First-principles data

barium zincate (BaZnO₂) (space group Pna2₁), (100) slab, 12.6 Å film | GGA-PBEsol | valence band maximum below the vacuum level: 2.89 eV
Cs2 Po5 (space group C2/m), (001) slab, 10.6 Å film | HSEsol | theoretical Eg: 0.69 eV